Computed values

## K2Na2SSe (space group P4mm), I substituting for S, 1 in 4
SOGGA results
calculated widest gap near the Fermi level: 1.868 eV
calculated gap between filled and empty levels: 0.000 eV

## CdPb₂SeTe₂ (space group P3̄m1, No. 164), Sb substituting for Te, sublattice concentration 1/8
PBEsol results
substitution energy: 1.28 eV

## Pt₄SrAs₆ (space group C2/c, No. 15), S substituting for As (site 1 of 3), sublattice concentration 1/24
MS0 results
remark: doubtful: it includes the strain energy of another functional's geometry
substitution energy: 0.87 eV

## Al₂InNiIr₂Ti₃ (space group Amm2, No. 38), (010) surface, 6.2 Å slab
PBEsol results
density of states within about 0.2 eV of the Fermi level: 1.036 states/eV per atom